First-principles data

Q: What does SCAN+rVV10 give for GeHfN₂O (I4mm, tetragonal)?
A: The atomic volume is 15.0 Å3/atom.